[HSE06] ordered Sc0.6Al0.4N (R-3m), (0001) biaxial strain, ε∥ = +3%, ε⊥ = 0: lowest zone-center optical phonon frequency (negative if imaginary) = 114.1 cm⁻¹
[rVV10] WVS3Se (P3m1), +1% biaxial strain in the (0001) plane: lowest zone-center optical phonon frequency (negative if imaginary) = 27.32 cm⁻¹
[r²SCAN] KAgC2 (P4/mmm), ε_biax = -2.25% in the (110) plane: lowest zone-center optical phonon frequency (negative if imaginary) = 64.72 cm⁻¹
[HSE06] LuCo2Ge2 (I4/mmm), uniaxially strained by +1.5% along [001]: lowest zone-center optical phonon frequency (negative if imaginary) = 105.7 cm⁻¹
[HSE06] Mo2Al (Cmcm): lowest zone-center optical phonon frequency (negative if imaginary) = 135.9 cm⁻¹
[PBEsol] Ba2Ag2AsSb (P-6m2): lowest zone-center optical phonon frequency (negative if imaginary) = 55.26 cm⁻¹
[HSE06] Ba4AuZn (P4/mmm), on the lattice of Ba4CuZn: lowest zone-center optical phonon frequency (negative if imaginary) = 20.96 cm⁻¹
[PET-MAD-S 1.6 (machine-learned potential)] Zn2Cd3SeS4 (Cm): lowest zone-center optical phonon frequency (negative if imaginary) = 44.72 cm⁻¹
[HSE06] Ba2Cu2STeSe (Cm), ε_biax = +1% in the (001) plane: lowest zone-center optical phonon frequency (negative if imaginary) = 49.59 cm⁻¹
[PET-OMAD-S+D3(BJ) (machine-learned potential)] InGeSbS (P3m1), with the lattice vectors of InGeAsS: lowest zone-center optical phonon frequency (negative if imaginary) = 40.12 cm⁻¹
[PBEsol] Sr2HfPtO6 (C2/m), ε_biax = -1.5% in the (001) plane: lowest zone-center optical phonon frequency (negative if imaginary) = 74.76 cm⁻¹, average high-frequency dielectric constant = 5.620, long-wavelength refractive index n∞ averaged over polarisation directions = 2.371
[MACE-MPA-0 (machine-learned potential)] Tl2VF6 (Fm-3m), uniaxially strained by +1.6% along [111]: lowest zone-center optical phonon frequency (negative if imaginary) = -27.76 cm⁻¹
[SevenNet-l3i5 (machine-learned potential)] BaPtAuIn (R3m): lowest zone-center optical phonon frequency (negative if imaginary) = 55.76 cm⁻¹
[PET-OMAD-S (machine-learned potential)] TaAl (Cmcm): lowest zone-center optical phonon frequency (negative if imaginary) = 81.18 cm⁻¹
[r²SCAN] CuAu-type copper thiogallate: lowest zone-center optical phonon frequency (negative if imaginary) = 87.50 cm⁻¹
[r2SCAN+D3(BJ)] H2HgF4 (C2/m), at a pressure of 3 GPa: lowest zone-center optical phonon frequency (negative if imaginary) = 102.0 cm⁻¹